When V4Co3Ni5Sn4 [P-43m] is calculated with SCAN (remark: doubtful: it includes the strain energy of another functional's geometry), the energy of mixing ΔE_mix (reference states: VCo2Sn and VNi2Sn, both in space group Fm-3m) is 6.257 meV atom⁻¹.